Relaxed structures from a DFT study of these cases:
- C on O's site with added H near the interface of amorphous SiO2 on amorphous InGaZnO4 (model 2)
- C on O's site near the interface of amorphous SiO2 on amorphous InGaZnO4 (model 2)

They can include metastable forms and reference structures, such as a clean host or a free molecule. Learned potentials proposed many of the starting structures, and made any amorphous part.

A periodic cell (CGa20HIn20O149Si35Zn20, charge +7), relaxed in r2SCAN:
246
Lattice="11 0 0 0 11 0 0 0 26.7144" pbc="T T T"
O 0.088 2.201 0.109
O 3.577 9.081 0.137
O 7.278 3.954 0.197
Zn 5.614 0.009 0.325
Zn 8.482 1.32 0.471
O 6.877 9.611 0.556
Zn 10.984 4.069 0.775
O 6.907 7.001 0.902
O 9.665 10.89 0.873
Zn 2.584 7.558 1.1
Ga 2.727 10.511 1.151
O 9.761 8.16 1.485
Zn 2.903 2.64 1.574
O 3.946 6.265 1.614
Zn 0.168 0.882 1.671
O 9.519 5.134 1.843
O 1.467 9.331 1.859
O 4.483 10.899 1.851
In 8.397 9.566 2.042
In 6.486 3.482 2.07
O 8.161 2.286 2.167
O 2.114 1.01 2.28
O 1.464 3.915 2.269
Zn 10.587 6.772 2.437
In 5.611 6.966 2.54
O 4.489 3.226 2.633
O 1.455 6.881 2.804
In 2.846 5.338 3.111
O 6.358 8.842 3.308
O 6.944 5.148 3.428
Ga 4.769 9.916 3.402
O 10.799 1.462 3.556
Ga 8.868 5.087 3.606
Ga 1.653 8.556 3.605
Ga 8.92 1.636 3.686
O 3.541 8.578 3.711
O 8.639 10.769 3.663
Zn 4.674 1.99 4.075
In 0.516 3.32 4.11
Zn 1.887 0.594 4.169
O 4.519 6.133 4.337
O 10.02 6.318 4.356
O 6.631 1.691 4.451
O 9.411 3.523 4.479
O 4.013 0.264 4.552
O 0.884 9.95 4.653
O 1.772 4.763 5.034
Zn 9.895 10.312 5.043
Ga 5.955 5.215 5.148
Zn 7.025 8.588 5.199
C 7.123 1.212 5.531
O 4.589 3.502 5.499
Ga 3.732 7.587 5.451
O 1.791 7.721 5.514
O 1.91 2.067 5.63
O 8.43 1.383 5.676
O 5.124 8.892 5.895
O 8.719 9.033 5.892
O 6.694 6.755 5.992
Ga 2.787 3.698 6.163
In 0.179 6.342 6.176
H 5.176 3.289 6.253
O 6.998 4.214 6.312
O 6.49 0.61 6.424
Ga 1.122 9.409 6.509
In 4.463 10.752 6.55
In 8.913 3.36 6.67
O 10.882 0.076 6.769
O 4.05 6.587 7.001
O 9.473 5.383 7.122
Ga 0.918 1.56 7.23
Ga 7.644 5.804 7.308
O 2.685 9.868 7.301
O 10.884 3.082 7.358
O 10.949 8.267 7.461
Zn 5.596 7.68 7.561
Ga 9.076 8.683 7.649
O 3.073 3.987 7.895
Zn 9.362 0.649 7.952
O 1.165 5.98 8.145
O 7.973 7.399 8.341
O 4.604 0.597 8.404
O 8.134 2.148 8.36
Ga 3.071 5.909 8.403
O 1.871 1.386 8.752
O 8.669 10.066 8.757
Zn 3.657 2.366 8.882
Zn 0.174 4.446 8.873
Zn 6.455 1.192 8.98
O 7.169 5.129 9.018
O 5.386 8.815 9.016
Ga 0.752 7.758 9.272
In 3.515 9.775 9.28
O 2.662 7.654 9.54
O 10.276 1.361 9.78
O 5.473 2.728 9.778
O 4.262 5.657 9.83
Ga 8.656 6.166 9.788
Ga 8.922 2.67 10.009
O 0.754 9.561 9.992
O 9.533 4.445 10.107
Ga 5.759 4.533 10.064
O 10.218 7.208 10.075
Zn 9.99 10.361 10.229
Ga 1.067 1.847 10.389
In 6.845 8.902 10.477
O 6.378 0.069 10.742
O 0.935 3.76 10.674
O 3.096 2.393 10.825
Ga 3.741 7.016 11.152
O 7.825 7.069 11.167
O 3.611 10.529 11.229
In 4.768 1.332 11.464
O 8.025 2.274 11.498
O 8.681 9.652 11.513
Ga 2.553 3.954 11.632
In 1.617 10.026 11.847
O 5.951 4.694 11.868
O 5.31 7.917 11.903
O 0.853 0.994 12.017
Zn 10.466 4.545 11.959
O 2.994 5.632 12.225
In 7.72 0.372 12.345
In 9.616 7.866 12.287
O 2.678 8.152 12.308
O 10.816 6.251 12.665
Zn 7.118 3.409 12.777
In 6.729 6.362 12.848
Zn 1.45 6.907 13.245
O 5.797 1.987 13.257
O 0.25 9.003 13.274
In 4.191 9.231 13.33
O 2.543 3.333 13.352
O 8.233 4.833 13.508
O 10.385 3.44 13.611
O 8.141 7.614 13.822
O 5.617 10.598 13.839
O 8.935 0.699 13.85
In 0.903 1.999 13.872
O 2.382 10.361 13.893
In 3.466 4.92 14.296
O 5.236 6.165 14.36
Si 1.015 9.752 14.536
Si 5.498 1.041 14.623
Si 9.249 4.122 14.6
O 0.103 0.012 14.99
O 2.188 6.405 15.073
O 4.052 1.406 15.234
Si 9.455 10.972 15.168
O 8.256 3.054 15.306
Si 8.138 8.091 15.382
O 3.985 8.207 15.423
O 8.893 9.497 15.364
O 1.585 2.378 15.701
Si 5.264 7.155 15.678
O 1.325 8.76 15.747
O 6.587 1.206 15.784
O 9.926 4.99 15.783
O 6.544 8.096 15.754
Si 2.489 7.691 16.047
Si 3.081 2.3 16.194
O 3.804 3.875 16.157
Si 7.934 1.897 16.397
O 9.136 0.832 16.47
O 8.885 7.21 16.466
O 4.952 6.165 16.888
Si 9.35 5.798 17.09
Si 4.517 4.7 17.445
O 2.676 7.562 17.608
O 3.088 1.877 17.729
O 8.056 5.058 17.695
O 7.844 2.427 17.897
O 5.773 3.856 17.895
O 10.414 6.045 18.258
Si 7.302 3.841 18.431
O 0.702 0.747 18.502
O 3.471 4.879 18.623
Si 1.976 1.718 18.904
Si 2.517 7.946 19.194
O 9.792 9.769 19.348
O 1.374 3.139 19.374
O 2.95 9.465 19.492
O 1.007 7.607 19.594
Si 10.804 0.022 19.655
Si 10.815 6.539 19.758
O 7.412 3.92 20.029
O 2.842 1.037 20.101
Si 3.75 5.466 20.129
O 3.473 7.038 20.096
O 9.907 1.112 20.48
O 5.303 5.377 20.482
O 9.661 7.396 20.528
O 0.238 5.208 20.603
Si 2.491 10.544 20.617
Si 1.304 3.99 20.746
Si 9.246 8.957 20.68
O 0.896 10.446 20.721
O 7.651 9.027 21.034
O 2.76 4.637 21.096
Si 6.455 4.519 21.182
Si 9.381 0.558 21.911
O 0.986 2.923 21.94
O 5.672 3.319 21.942
O 9.758 9.926 21.964
O 7.763 0.528 22.064
O 3.072 10.328 22.105
O 7.292 5.462 22.171
O 5.604 9.964 22.32
Si 7.199 10 22.267
Si 4.347 10.669 22.997
O 10.04 1.483 23.075
O 4.601 1.241 23.213
Si 0.423 2.286 23.285
Si 5.113 2.744 23.3
O 9.547 4.879 23.396
Si 8.217 5.833 23.417
O 8.896 7.322 23.352
O 7.708 9.585 23.788
O 3.847 3.572 23.982
O 0.87 6.109 24.099
O 1.309 1.288 24.262
Si 8.889 8.614 24.312
O 6.35 2.884 24.383
O 0.429 3.494 24.394
Si 10.765 4.957 24.415
O 4.141 10.093 24.531
O 3.116 7.566 24.657
O 7.447 5.608 24.813
O 10.272 9.24 24.822
Si 1.95 6.578 25.193
Si 4.055 8.698 25.324
Si 3.446 3.816 25.506
O 5.551 8.086 25.508
Si 1.284 1.554 25.849
O 2.648 5.184 25.795
O 8.27 7.993 25.774
Si 6.278 3.081 25.948
O 10.327 5.14 26.003
O 2.592 2.557 26.262
O 4.807 3.644 26.42
O 1.521 0.071 26.53
O 1.232 7.343 26.454
Si 6.822 8.185 26.458
In 8.423 5.757 26.604
O 6.577 1.59 26.652
In 10.973 9.152 26.709

A periodic cell (CGa20HIn20O149Si35Zn20, charge +7), relaxed in r2SCAN:
246
Lattice="11 0 0 0 11 0 0 0 26.7144" pbc="T T T"
Zn 9.042 1.227 0.007
In 10.956 8.918 0.004
In 8.43 5.724 0.062
O 3.525 8.925 0.235
Zn 5.807 0.109 0.363
O 7.143 3.917 0.433
O 6.777 9.498 0.618
Zn 10.784 3.684 0.747
O 9.7 10.595 0.719
O 6.704 6.889 1.019
Ga 2.703 10.479 1.109
Zn 2.685 7.403 1.171
In 5.44 4.624 1.462
Zn 2.392 2.624 1.631
H 8.357 3.068 1.634
O 9.751 8.107 1.607
O 4.407 0.105 1.656
O 9.102 2.448 1.778
O 4.172 6.242 1.825
O 1.366 9.397 1.921
Zn 0.079 0.085 2.038
O 9.28 5.326 1.986
O 1.149 4.093 2.118
In 8.37 9.569 2.064
O 1.812 0.946 2.341
O 3.911 3.495 2.526
Zn 10.676 6.741 2.487
O 1.618 6.93 2.838
In 5.724 7.343 2.94
O 9.417 0.006 3.314
O 6.502 4.741 3.307
In 2.889 5.301 3.309
O 6.488 9.408 3.343
Ga 4.802 10.248 3.297
Ga 9.194 1.887 3.589
Ga 8.341 5.459 3.612
Ga 1.832 8.648 3.635
O 3.758 8.718 3.554
Zn 4.596 2.233 3.838
O 6.587 1.611 3.921
In 0.077 4.106 3.897
O 7.46 7.024 4.162
Zn 1.704 0.981 4.34
O 10.935 2.054 4.335
O 8.963 3.746 4.345
O 4.006 0.477 4.423
O 10.324 6.07 4.363
O 4.537 6.317 4.515
O 0.969 10.067 4.645
Ga 5.64 4.863 4.972
C 6.987 1.456 5.108
O 1.751 4.753 5.106
Zn 10.005 10.502 5.087
O 8.275 1.455 5.333
O 4.41 3.534 5.296
Zn 7.179 8.7 5.272
O 1.963 7.848 5.495
Ga 3.856 7.761 5.596
O 5.188 9.093 5.994
O 6.214 1.334 6.135
O 2.327 1.795 6.116
Ga 2.786 3.633 6.207
In 0.31 6.368 6.226
O 8.624 9.704 6.154
O 6.848 4.463 6.311
In 9.312 3.317 6.437
In 4.312 0.118 6.479
Ga 1.156 9.501 6.465
O 10.838 0.118 6.89
O 9.49 5.324 6.97
O 4.181 6.767 7.138
O 7.477 7.565 7.085
O 10.929 8.331 7.242
Ga 7.742 5.778 7.252
O 2.672 10.064 7.261
Ga 0.96 1.479 7.405
O 0.119 3.125 7.419
Zn 6.412 2.852 7.458
Zn 8.823 0.32 7.581
Zn 5.643 7.945 7.698
Ga 9.006 8.549 7.721
O 2.97 4.19 7.922
O 8.286 2.245 8.004
O 1.062 6.016 8.236
Ga 3.013 6.17 8.441
O 4.542 0.7 8.492
Zn 3.438 2.544 8.88
O 8.436 9.896 8.884
O 1.777 1.393 9.038
Zn 0.377 4.333 8.954
O 7.193 5.501 9.007
O 5.572 3.153 9.07
O 9.653 7.248 9.063
Ga 0.516 7.771 9.172
O 2.395 7.904 9.228
In 3.52 9.78 9.21
O 5.371 8.781 9.312
O 10.061 1.346 9.942
Ga 8.696 2.58 9.871
Ga 5.69 4.764 9.939
O 4.219 5.915 9.876
Ga 8.711 5.967 9.999
O 9.53 4.287 10.17
Zn 9.692 10.459 10.323
O 0.171 9.179 10.42
In 5.361 1.372 10.469
Ga 0.776 1.822 10.52
In 6.92 8.892 10.654
O 3.78 2.685 10.803
O 1.078 3.689 10.776
O 7.417 2.074 11.09
O 3.404 10.64 11.063
O 8.056 7.066 11.293
Ga 3.999 6.957 11.431
O 6.001 10.667 11.442
Ga 2.769 3.844 11.716
O 6.085 4.801 11.706
O 8.575 9.72 11.77
In 1.567 9.965 11.79
Zn 10.637 4.572 12.049
O 0.004 6.442 12.026
O 0.841 0.96 12.101
O 5.522 7.869 12.095
O 2.865 8.208 12.194
O 3.096 5.582 12.339
In 9.699 8.033 12.444
Zn 6.987 3.36 12.665
In 7.454 0.321 12.786
In 4.382 9.711 12.86
In 6.859 6.317 12.984
Zn 1.542 6.978 13.129
O 2.547 3.311 13.43
O 0.442 8.863 13.416
O 8.217 4.657 13.471
O 6.11 1.94 13.559
O 10.474 3.511 13.667
O 9.091 0.767 13.836
O 2.479 10.404 13.799
In 0.955 1.974 13.94
O 8.403 7.386 13.978
O 5.737 10.556 14.196
In 3.424 4.923 14.424
O 5.3 6.049 14.433
Si 9.248 4.083 14.635
Si 1.212 9.772 14.583
Si 5.608 1.062 14.868
O 2.143 6.481 15.029
O 0.202 10.987 14.977
O 8.902 9.515 15.216
Si 9.553 10.98 15.156
O 4.115 1.431 15.335
O 8.4 2.981 15.428
Si 8.249 8.066 15.463
O 4.072 8.107 15.589
O 9.834 5.112 15.741
Si 5.331 7.088 15.732
O 6.654 7.984 15.743
O 1.617 2.39 15.771
O 1.533 8.897 15.866
O 6.643 1.208 16.095
Si 2.568 7.683 16.101
O 3.833 3.863 16.249
Si 3.112 2.292 16.276
O 9.227 0.745 16.518
Si 8.061 1.86 16.55
O 9.009 7.348 16.661
O 5.089 6.096 16.975
Si 9.373 5.843 17.144
Si 4.624 4.645 17.519
O 2.604 7.399 17.664
O 3.098 1.799 17.786
O 8.073 5.109 17.757
O 5.872 3.758 17.937
O 8.078 2.468 18.025
O 10.48 5.957 18.294
Si 7.394 3.844 18.502
O 0.685 0.675 18.558
O 3.568 4.778 18.696
Si 1.97 1.643 18.939
Si 2.51 7.844 19.237
O 1.379 3.086 19.361
O 9.795 9.673 19.395
O 2.922 9.377 19.519
O 1.022 7.505 19.722
Si 10.793 10.937 19.708
Si 10.818 6.446 19.814
O 2.828 0.961 20.14
O 7.445 3.926 20.106
O 3.505 6.962 20.128
Si 3.754 5.387 20.199
O 9.864 1.006 20.531
O 5.279 5.274 20.641
O 9.641 7.294 20.561
Si 2.486 10.463 20.648
Si 1.282 3.903 20.749
O 0.188 5.098 20.654
Si 9.239 8.857 20.72
O 0.889 10.379 20.78
O 2.715 4.578 21.132
O 7.645 8.914 21.089
Si 6.434 4.382 21.274
O 0.962 2.779 21.885
Si 9.356 0.443 21.963
O 5.686 3.11 21.964
O 9.748 9.819 22.008
O 7.739 0.399 22.15
O 3.092 10.262 22.129
Si 7.191 9.862 22.339
O 7.19 5.263 22.372
O 5.596 9.78 22.414
O 10.025 1.38 23.12
Si 4.348 10.522 23.068
Si 0.437 2.163 23.248
O 4.712 1.064 23.36
Si 5.171 2.586 23.362
O 9.494 4.71 23.493
O 8.783 7.136 23.458
Si 8.152 5.64 23.574
O 7.707 9.456 23.865
O 3.865 3.381 24.02
O 1.364 1.145 24.158
O 0.493 3.383 24.339
O 0.815 5.965 24.254
O 6.393 2.84 24.443
Si 8.824 8.429 24.402
Si 10.726 4.779 24.493
O 4.056 9.943 24.585
O 3.045 7.434 24.753
O 10.261 8.964 24.841
O 7.441 5.425 25.008
Si 1.939 6.397 25.31
Si 3.991 8.571 25.403
Si 3.415 3.595 25.527
O 5.485 7.941 25.55
Si 1.249 1.332 25.751
O 2.751 5.031 25.861
O 8.185 7.865 25.896
Si 6.434 2.933 26.026
O 10.24 4.883 26.075
O 2.472 2.42 26.269
O 1.565 10.889 26.435
O 7.005 1.466 26.542
O 10.908 1.93 26.499
O 4.825 3.374 26.451
O 1.244 7.118 26.614
Si 6.711 8.062 26.555

A periodic cell (CGa20HIn20O149Si35Zn20, charge +7), relaxed in r2SCAN:
246
Lattice="11 0 0 0 11 0 0 0 26.7144" pbc="T T T"
In 10.994 9.118 0.009
O 0.109 2.177 0.131
O 3.598 9.077 0.124
O 7.336 3.881 0.176
Zn 5.64 10.98 0.328
Zn 8.526 1.268 0.428
O 6.896 9.581 0.6
Zn 10.995 4.05 0.812
O 6.92 6.969 0.939
O 9.691 10.846 0.913
Zn 2.631 7.534 1.097
Ga 2.753 10.489 1.155
O 9.786 8.144 1.497
Zn 2.914 2.6 1.552
O 3.972 6.263 1.642
Zn 0.189 0.854 1.692
O 4.504 10.885 1.849
O 9.527 5.149 1.888
O 1.533 9.277 1.869
In 6.509 3.36 2.037
O 8.226 2.212 2.135
In 8.413 9.525 2.088
O 2.119 0.976 2.301
O 1.49 3.887 2.28
O 4.504 3.155 2.521
Zn 10.613 6.764 2.454
In 5.657 6.884 2.612
O 1.47 6.844 2.844
In 2.877 5.309 3.136
O 6.386 8.816 3.348
O 6.902 4.981 3.405
Ga 4.829 9.935 3.402
O 10.788 1.427 3.582
Ga 8.813 5.16 3.636
Ga 1.738 8.518 3.607
Ga 8.925 1.555 3.66
O 3.61 8.614 3.796
O 8.67 10.686 3.752
Zn 4.575 2.066 4.114
In 0.548 3.271 4.102
Zn 1.99 0.557 4.199
O 6.564 1.651 4.279
O 4.495 6.142 4.351
O 9.897 6.503 4.393
O 9.467 3.612 4.468
O 4.073 0.257 4.584
O 0.946 9.918 4.654
O 1.671 4.787 5.071
Zn 9.986 10.346 5.082
Ga 5.822 4.957 5.163
O 4.487 3.595 5.311
H 9.241 7.915 5.309
Zn 6.976 8.405 5.255
C 7.026 1.438 5.438
Ga 3.841 7.58 5.486
O 1.889 7.666 5.519
O 8.323 1.503 5.585
O 1.94 2.062 5.606
O 6.829 6.487 5.62
O 8.877 8.707 5.793
Ga 2.844 3.735 6.115
O 5.233 8.917 6.061
In 0.261 6.281 6.157
Ga 1.239 9.305 6.439
O 6.303 1.169 6.456
O 6.962 4.078 6.49
In 9.088 3.497 6.593
In 4.507 10.826 6.615
O 10.782 0.184 6.706
O 9.425 5.522 7.067
O 4.155 6.636 7.072
Ga 0.903 1.582 7.185
Ga 7.572 5.871 7.224
O 0.027 3.207 7.3
O 2.702 9.896 7.274
O 0.029 8.287 7.371
Zn 5.556 7.826 7.793
Zn 9.276 0.643 7.932
Zn 6.45 2.679 7.879
O 3.023 4.043 7.872
Ga 9.142 8.437 7.882
O 7.49 7.592 8.003
O 8.354 2.341 8.249
O 1.146 5.99 8.171
Ga 3.061 5.963 8.405
O 4.476 0.574 8.506
O 8.719 10.015 8.676
O 1.794 1.388 8.754
Zn 3.582 2.377 8.78
Zn 0.293 4.388 8.886
O 7.196 5.207 9.015
Ga 0.68 7.728 9.242
In 3.399 9.823 9.301
O 9.841 7.315 9.355
O 5.119 8.609 9.436
O 5.491 2.906 9.467
O 2.561 7.655 9.539
O 10.254 1.338 9.822
O 4.232 5.72 9.852
Ga 8.639 6.019 9.905
Ga 8.917 2.635 10.03
Ga 5.724 4.644 10.043
O 0.606 9.433 10.135
O 9.586 4.408 10.161
Zn 9.9 10.358 10.232
Ga 1.044 1.849 10.398
O 1.016 3.76 10.668
In 6.768 8.822 10.668
O 3.237 2.469 10.757
In 4.894 1.281 11.115
Ga 3.78 7.119 11.143
O 6.285 10.795 11.114
O 3.499 10.618 11.218
O 7.898 7.005 11.27
O 7.884 2.198 11.407
Ga 2.677 3.99 11.595
O 8.682 9.627 11.593
O 5.954 4.671 11.833
Zn 10.624 4.624 11.934
In 1.582 10.052 11.9
O 0.849 1.041 12.041
O 10.936 6.5 12.08
O 5.36 7.854 12.11
O 2.995 5.701 12.213
O 2.748 8.251 12.307
In 7.674 0.355 12.467
In 9.561 7.971 12.518
Zn 7.042 3.317 12.742
In 6.704 6.261 12.945
O 5.721 1.912 13.13
Zn 1.46 6.989 13.135
O 2.517 3.395 13.318
O 0.291 8.972 13.393
In 4.221 9.338 13.377
O 10.461 3.646 13.587
O 8.048 4.626 13.705
O 8.979 0.785 13.871
In 0.897 2.076 13.858
O 2.355 10.419 13.948
O 8.218 7.318 13.978
O 5.635 10.595 14.119
In 3.378 4.971 14.314
O 5.199 6.098 14.44
Si 5.458 1.146 14.601
Si 1.02 9.805 14.636
Si 9.297 4.149 14.661
O 2.078 6.482 15.012
O 0.052 0.028 15.078
O 8.877 9.424 15.063
O 4.017 1.517 15.22
Si 9.403 10.939 15.165
Si 8.118 8.056 15.437
O 3.953 8.184 15.452
O 6.588 1.608 15.649
O 8.832 2.923 15.567
O 1.545 2.477 15.691
O 9.875 5.268 15.686
Si 5.233 7.146 15.712
O 6.514 8.098 15.712
O 1.34 8.845 15.867
Si 2.448 7.699 16.061
Si 3.042 2.376 16.196
O 3.75 3.953 16.192
O 8.857 0.529 16.54
Si 7.982 1.882 16.453
O 8.827 7.37 16.681
O 4.973 6.204 16.972
Si 9.325 5.883 17.11
Si 4.519 4.726 17.48
O 8.06 5.028 17.62
O 2.632 7.464 17.613
O 3.041 1.894 17.71
O 5.775 3.858 17.887
O 7.834 2.4 17.953
O 10.398 6.018 18.285
Si 7.305 3.845 18.422
O 0.672 0.753 18.504
O 3.486 4.86 18.674
Si 1.956 1.715 18.904
Si 2.497 7.91 19.189
O 1.369 3.133 19.4
O 2.925 9.441 19.442
O 9.789 9.751 19.358
O 0.993 7.585 19.614
Si 10.793 0.01 19.663
Si 10.805 6.515 19.785
O 7.425 3.986 20.013
O 2.845 1.011 20.069
O 3.459 7.033 20.115
Si 3.747 5.463 20.175
O 9.899 1.096 20.497
O 5.296 5.395 20.544
O 9.654 7.375 20.548
O 0.227 5.188 20.631
Si 2.493 10.517 20.583
Si 9.251 8.94 20.693
O 0.899 10.433 20.711
Si 1.301 3.976 20.776
O 7.658 9.002 21.048
O 2.75 4.634 21.134
Si 6.466 4.522 21.195
Si 9.38 0.537 21.929
O 5.7 3.285 21.914
O 0.985 2.901 21.962
O 9.767 9.908 21.973
O 7.762 0.5 22.085
O 3.091 10.291 22.062
O 7.304 5.437 22.205
O 5.614 9.914 22.321
Si 7.208 9.968 22.285
Si 4.353 10.633 22.973
O 10.035 1.464 23.093
O 4.616 1.205 23.174
Si 0.422 2.26 23.306
Si 5.139 2.704 23.272
O 9.554 4.852 23.436
O 8.907 7.295 23.383
Si 8.226 5.808 23.453
O 7.718 9.558 23.807
O 3.873 3.531 23.959
O 0.884 6.076 24.123
O 1.306 1.254 24.273
O 6.385 2.835 24.346
Si 8.893 8.586 24.344
O 0.434 3.462 24.421
Si 10.776 4.929 24.45
O 4.136 10.061 24.504
O 3.144 7.531 24.662
O 7.45 5.585 24.845
O 10.276 9.22 24.845
Si 1.981 6.542 25.204
Si 4.075 8.678 25.318
Si 3.485 3.779 25.487
O 5.575 8.079 25.527
O 2.688 5.147 25.786
O 8.277 7.967 25.805
Si 1.298 1.53 25.859
Si 6.325 3.04 25.912
O 10.34 5.114 26.038
O 2.619 2.526 26.248
O 4.857 3.608 26.377
O 1.532 0.049 26.547
O 1.266 7.309 26.467
Si 6.833 8.156 26.498
O 6.617 1.539 26.614
In 8.428 5.72 26.639

A periodic cell (CGa20HIn20O149Si35Zn20, charge +6, net moment 1 μB), relaxed in r2SCAN:
246
Lattice="11 0 0 0 11 0 0 0 26.7144" pbc="T T T"
O 6.517 1.517 0.004
O 0.101 2.166 0.1
O 3.649 9.162 0.111
O 7.303 3.843 0.202
Zn 5.558 10.906 0.379
Zn 8.441 1.254 0.481
O 6.895 9.577 0.572
Zn 0.001 4.035 0.771
O 6.918 6.964 0.911
O 9.654 10.866 0.923
Zn 2.631 7.614 1.104
Ga 2.74 10.518 1.198
O 9.775 8.167 1.436
Zn 2.875 2.613 1.571
O 3.95 6.339 1.62
Zn 0.154 0.886 1.687
O 9.521 5.157 1.847
O 1.54 9.262 1.864
O 4.472 10.902 1.931
In 6.452 3.302 2.091
In 8.383 9.502 2.096
O 8.236 2.24 2.179
O 1.453 3.925 2.23
O 2.079 0.985 2.3
Zn 10.642 6.747 2.266
O 4.425 3.215 2.581
In 5.647 6.929 2.599
O 1.408 6.843 2.901
In 2.874 5.325 3.095
O 6.384 8.845 3.348
O 6.866 4.997 3.391
Ga 8.756 5.109 3.549
Ga 4.806 9.966 3.501
Ga 8.967 1.481 3.646
O 10.814 1.462 3.576
Ga 1.694 8.532 3.627
O 3.574 8.617 3.777
O 8.704 10.639 3.759
In 0.564 3.321 4.088
Zn 1.91 0.586 4.228
O 6.452 1.561 4.213
Zn 4.476 2.094 4.172
O 4.48 6.148 4.326
O 9.761 6.566 4.305
O 9.521 3.705 4.476
O 3.983 0.281 4.653
O 0.894 9.925 4.681
H 9.27 7.272 4.787
O 1.654 4.846 5.106
Ga 5.814 5.008 5.155
Zn 9.886 10.207 5.215
Zn 7.046 8.492 5.27
C 6.976 1.428 5.355
O 4.517 3.605 5.417
Ga 3.846 7.6 5.448
O 8.265 1.572 5.473
O 1.891 7.695 5.554
O 1.9 2.104 5.656
O 6.76 6.565 5.677
O 8.831 8.742 5.948
O 5.211 8.971 5.979
Ga 2.828 3.776 6.132
In 0.328 6.31 6.288
O 6.303 1.169 6.417
O 7.039 4.14 6.39
Ga 1.265 9.325 6.45
In 9.13 3.516 6.581
In 4.536 10.848 6.679
O 10.683 0.249 6.757
O 9.448 5.573 6.994
O 4.124 6.676 7.051
Ga 0.858 1.599 7.221
Ga 7.601 5.91 7.218
O 2.667 10.042 7.297
O 0.014 3.24 7.399
O 0.074 8.345 7.435
Zn 6.425 2.799 7.679
Zn 5.571 7.822 7.706
Ga 9.099 8.462 7.838
O 2.944 4.117 7.895
Zn 9.178 0.6 7.981
O 7.466 7.559 8.136
O 8.303 2.337 8.194
O 1.141 6.015 8.301
Ga 3.065 6.022 8.416
O 4.449 0.691 8.568
O 1.697 1.427 8.842
Zn 3.438 2.476 8.828
O 8.613 9.977 8.797
Zn 0.341 4.366 8.986
O 7.28 5.133 8.988
O 5.284 8.978 9.143
O 5.47 3.04 9.237
O 9.836 7.29 9.316
Ga 0.66 7.76 9.274
In 3.388 9.813 9.289
O 2.581 7.735 9.53
O 4.325 5.853 9.788
O 10.07 1.342 9.926
Ga 8.679 5.984 9.906
Ga 8.711 2.641 10.015
Ga 5.745 4.689 9.999
O 0.482 9.404 10.229
O 9.556 4.331 10.254
Zn 9.809 10.381 10.338
Ga 0.83 1.833 10.428
In 6.887 8.836 10.456
In 5.2 1.308 10.623
O 1.048 3.703 10.749
O 3.518 2.526 10.802
O 3.447 10.679 11.146
O 7.452 2.06 11.2
O 7.956 7.016 11.24
Ga 3.777 7.066 11.182
O 6.042 10.595 11.401
Ga 2.736 3.888 11.664
O 8.594 9.651 11.672
O 5.971 4.691 11.792
O 5.406 7.848 11.89
In 1.573 10.049 11.884
Zn 10.609 4.599 12.025
O 0.835 1.033 12.057
O 10.968 6.476 12.102
O 3.021 5.649 12.203
O 2.811 8.265 12.286
In 9.59 7.974 12.478
In 7.481 0.3 12.685
Zn 7.006 3.331 12.742
In 6.729 6.324 12.878
In 4.401 9.624 12.867
Zn 1.494 7.034 13.152
O 2.546 3.389 13.402
O 0.347 8.925 13.417
O 6.032 1.878 13.481
O 8.188 4.701 13.469
O 10.45 3.528 13.645
O 9.048 0.768 13.811
In 0.962 2.021 13.897
O 2.419 10.449 13.861
O 8.225 7.415 13.96
O 5.695 10.513 14.198
In 3.432 5.005 14.327
O 5.262 6.147 14.412
Si 9.228 4.107 14.607
Si 1.135 9.804 14.603
Si 5.558 1.035 14.816
O 0.145 0.027 15.006
O 2.12 6.503 15.006
Si 9.5 10.993 15.139
O 8.864 9.52 15.18
O 4.079 1.45 15.301
O 8.371 2.996 15.386
Si 8.173 8.094 15.451
O 4.021 8.169 15.568
O 1.592 2.417 15.739
O 9.834 5.118 15.72
Si 5.286 7.158 15.732
O 6.599 8.061 15.82
O 1.449 8.893 15.868
O 6.59 1.234 16.039
Si 2.524 7.71 16.07
Si 3.095 2.347 16.223
O 3.809 3.921 16.18
O 9.149 0.745 16.501
Si 8.004 1.878 16.504
O 8.99 7.362 16.605
O 5.048 6.142 16.952
Si 9.351 5.864 17.105
Si 4.582 4.682 17.469
O 2.589 7.395 17.625
O 8.035 5.136 17.686
O 3.097 1.91 17.753
O 5.833 3.795 17.885
O 8.024 2.493 17.976
O 10.439 5.972 18.276
Si 7.356 3.878 18.442
O 0.703 0.741 18.487
O 3.542 4.817 18.661
Si 1.978 1.707 18.905
Si 2.493 7.878 19.181
O 9.792 9.746 19.323
O 1.371 3.12 19.395
O 2.928 9.412 19.421
O 0.995 7.571 19.649
Si 10.807 10.998 19.631
Si 10.81 6.493 19.777
O 7.441 3.977 20.039
O 2.845 0.989 20.079
O 3.466 7.006 20.102
Si 3.762 5.439 20.156
O 9.92 1.086 20.469
O 5.304 5.378 20.548
O 9.64 7.361 20.509
O 0.226 5.172 20.639
Si 2.491 10.486 20.562
Si 9.252 8.931 20.657
O 0.897 10.401 20.683
Si 1.306 3.962 20.769
O 7.658 9.005 21.006
O 2.758 4.617 21.116
Si 6.479 4.525 21.21
Si 9.395 0.529 21.898
O 9.768 9.897 21.94
O 7.776 0.502 22.044
O 1.001 2.884 21.952
O 5.734 3.302 21.969
O 3.082 10.248 22.041
O 7.314 5.477 22.184
Si 7.21 9.975 22.241
O 5.616 9.943 22.261
Si 4.347 10.63 22.932
O 4.57 1.21 23.12
O 10.044 1.455 23.066
Si 0.426 2.255 23.296
Si 5.124 2.692 23.294
O 9.562 4.859 23.407
Si 8.238 5.821 23.435
O 8.924 7.303 23.364
O 7.706 9.555 23.762
O 3.864 3.53 23.973
O 0.875 6.094 24.136
O 1.303 1.247 24.266
Si 8.885 8.598 24.32
O 6.341 2.754 24.406
O 0.438 3.47 24.395
Si 10.773 4.933 24.434
O 4.148 10.053 24.457
O 3.126 7.546 24.695
O 7.448 5.572 24.814
O 10.258 9.255 24.818
Si 1.964 6.552 25.23
Si 4.082 8.697 25.308
Si 3.458 3.777 25.499
O 5.571 8.073 25.505
O 2.657 5.144 25.794
O 8.268 7.967 25.765
Si 1.293 1.51 25.853
Si 6.27 2.999 25.968
O 10.317 5.105 26.016
O 2.607 2.51 26.244
O 4.82 3.627 26.402
O 1.519 0.028 26.542
O 1.25 7.327 26.489
Si 6.835 8.153 26.473
In 8.386 5.677 26.62
In 10.977 9.174 26.699
